Calculated properties

We ran rev-vdW-DF2//r2SCAN+rVV10 on the reaction Hf(NMe2)4 → C8H23HfN4* + H* (by C-H scission; Hf(NMe2)4 = tetrakis(dimethylamido)hafnium) at a full inhibitor layer of pyrrole (bound by pyrrole → C4H4N* + ½ H2; 4.0 per nm²), less one molecule per cell, on clean Cu(111) (in-plane cell area 1.48 nm²) (remark: not checked against measurements) and found that its energy of the transition state with respect to the separated reactants is -0.17 eV, its energy barrier with respect to the adsorbed state is 0.79 eV and its energy change of reaction from isolated reactants to adsorbed products is -0.48 eV.
When the gas-phase dissociative electron attachment e⁻ + SiMe2(NiPr2) → SiMe(NiPr2) + CH3⁻ is calculated with ωB97M-V//ωB97X-D3(BJ) (remark: not checked against measurements), the 0 K thermochemical limit for the reaction is 1.91 eV.